DFT results

Q: What does PBE+U give for KCoVO₄ (space group #62)?
A: The net magnetic moment is 0.00 μB per atom.

Task: estimate the DFT (LDA) result for CoAgCu₂ (space group #25) ([001] axis strained uniaxially by +1.6%).
Answer: net magnetic moment 0.36 μB per atom

Q: What does DFT-PBEsol give for FeCo₂ (space group #12) (biaxially strained by +1.5% in the (001) plane)?
A: The net magnetic moment is 1.91 μB per atom.

Q: What does vdW-DF-cx give for hcp Ni (space group P63/mmc) (spins alternating (0001) planes)?
A: The net magnetic moment is 0.00 μB per atom.
In experiments on Ni (fcc, Fm-3m), the saturation moment per atom is 0.6 μB.

Task: estimate the DFT-PBE result for Mn₃Co₂Pt₅ (space group #10) (shear strain of +2.25% between the [001] and [010] directions).
Answer: net magnetic moment 1.65 μB per atom

Task: estimate the DFT-PBEsol result for CsSrFe₄As₄ (space group #12).
Answer: net magnetic moment 0.17 μB per atom

Q: What does PBE+U give for Na₃Li₂FeO₄ (space group #31)?
A: The net magnetic moment is 0.50 μB per atom.

Q: What does DFT-PBE give for KNaFe₄As₄ (space group #65) (magnetic moments reversed on every other (001) plane)?
A: The net magnetic moment is 0.18 μB per atom.